When LaMg2TaN4 (P3_121) is calculated with DFT-r2SCAN, the electronic dielectric permittivity εel (r2SCAN meta-GGA) is 5.70.

When MgNiP2O7 (P1) is calculated with r2SCAN+U, the mass density is 3.63 g/cm3 and the signed distance to the hull of all other phases (positive above) is 21 meV atom⁻¹.

When Ta2CN (P6_3/mmc) is calculated with DFT-r2SCAN, the modulus of elasticity in shear is 205 GPa and the elastic modulus is 512 GPa.

We ran DFT-r2SCAN on LiC5 (C2/m) and found that its magnetic moment per atom is 0.00 μ_B/atom.

When CsAg2YCdTe4 (Pnma) (temperature: 300) is calculated with Boltzmann equation in PET-MAD, on a structure that the potential relaxed and DFT didn't, the phonon ⟨Γ/ω⟩ at 300 K (MLIP, BTE) is 18.40 %.

We ran DFT-HSE06 on CaBe2O3 (P-62m) and found that its magnetic moment per atom is 0.00 μ_B/atom.

As measured, MoSi2 (I4/mmm) has a formation enthalpy of -0.448 eV/atom (298 K). When molybdenum disilicide (P6_3/mmc) is calculated with r2SCAN+D4, the formation enthalpy is -0.17 eV atom⁻¹.

We ran Ziman's formula (on r2SCAN's electron-phonon coupling, with PBEsol's spin-orbit correction) on Bi3Te4 (R-3m) and found that its temperature coefficient of the phonon-limited resistivity at 300 K (r2SCAN, with any spin-orbit correction) is 0.338 % per K.

When Cu2Ti2SnO8 (C2/m) is calculated with r2SCAN+U, with HSE06's ε∞, the εs is 22.9.

We ran DFT-r2SCAN on tin arsenide (P6_3/mmc) and found that its bulk modulus K is 69 GPa.

We ran r2SCAN+rVV10 on MoCoGa (F-43m) and found that its modulus of elasticity in shear is 100 GPa and its elastic modulus is 259 GPa.

We ran Boltzmann equation in PET-MAD, on a structure that the potential relaxed and DFT didn't on La2MgTe4 (I-4m2) (temperature: 300) and found that its fractional contribution of the wave-like channel to κph at T = 300 K from the BTE using a machine-learning potential (MLP) is 2.00 %, its MLIP-BTE ratio of four-phonon to total scattering for heat-conducting modes at T = 300 K is 9.0 %, its MFP below which phonons contribute 50% of κ_lat at 300 K (ML potential, BTE) is 27.3 nm, its a-axis lattice thermal conductivity at 300 K (BTE, machine-learned potential) is 3.59 W/m·K, its b-axis lattice thermal conductivity at 300 K (machine-learned interatomic potential, phonon BTE) is 3.59 W/m·K and its lattice thermal conductivity along [001] at 300 K obtained by solving the BTE with MLIP force constants is 2.16 W/m·K.

We ran DFT-r2SCAN on LaZn2Al2 (I4/mmm) and found that its formation enthalpy is -0.51 eV atom⁻¹.

We ran DFT-r2SCAN on KPdF5 (P2_12_12_1) and found that its volume per atom is 14.4 Å3/atom.

We ran DFT-r2SCAN on Li2CaAs (R3m) and found that its bulk modulus K is 35 GPa.

When barium polonide (P6_3/mmc) (temperature: 300) is calculated with r2SCAN+rVV10, the lattice thermal conductivity along the c axis at 300 K (BTE, r2SCAN) is 2.96 W/m·K.

When molybdenum dichloride dioxide (Cmc2_1) is calculated with DFT-r2SCAN, the calculated Kane energy at the minimum direct band gap is 0.00 eV.

We ran DFT-r2SCAN on Li2TiO2 (P6_3/mmc) and found that its magnetic moment per atom is 0.00 μ_B/atom.

We ran perturbation theory (r2SCAN) on TlRh5S8 (C2/m) (temperature: 600, bands: hse06, carriers: holes, doping: 19) and found that its high-frequency dielectric constant ε∞ used in the AMSET calculation is 18.2.

When Zn2Ge2As3P (C2) is calculated with DFT-r2SCAN, the κ_lat along the a axis at 300 K from the phonon Boltzmann equation in r2SCAN is 18.63 W/m·K, the component of the lattice thermal conductivity tensor along b at 300 K (DFT-r2SCAN, BTE) is 19.68 W/m·K, the lattice thermal conductivity along the c axis at 300 K (BTE, r2SCAN) is 18.93 W/m·K, the mean free path above which phonons carry half of the heat at 300 K (Boltzmann transport, r²SCAN) is 229.6 nm, the isotope-pure κph at T = 300 K, averaged over directions (BTE, r2SCAN) is 19.93 W/m·K and the four-phonon contribution to the total scattering rate of heat-carrying phonons at 300 K (BTE, r2SCAN) is 7.5 %.

When Al3CP3ON6 (P-6) is calculated with DFT-r2SCAN, the mass density is 3.15 g/cm3 and the cohesive energy is 5.36 eV atom⁻¹.

When RhIrAs (F-43m) is calculated with DFT-r2SCAN, the magnetic moment per atom is 0.00 μ_B/atom.

We ran strained cells' stresses (r2SCAN+rVV10) on HgCd7S16 (R-3) (temperature: 900, bands: hse06, carriers: electrons, doping: 19) and found that its input longitudinal modulus for the AMSET calculation is 103 GPa.

When La3GeSe2 (Immm) is calculated with phonons alone in r2SCAN, at 300 K, the electron mean free path λ at 300 K (r2SCAN, with any SOC correction) is 10.2 nm and the r2SCAN electron-phonon resistivity at 300 K, SOC-corrected where applicable is 26.41 uOhm cm.